Simulation summary

* Cs₂SCl₆ (Fm3̄m, #225): vdW-DF-C09 calculated bandgap 1.9 eV
* BaAg₂Al (R3̄m, #166): r²SCAN formation energy from the elements -0.3 eV/atom
* Ta2Au (P4/nmm): vdW-DF-cx (remark: doubtful: it includes the strain energy of another functional's geometry) formation energy from the elements -0.1 eV/atom
* GaAlPSb (Pmc2₁, #26): LAK V/N 25 Å^3/atom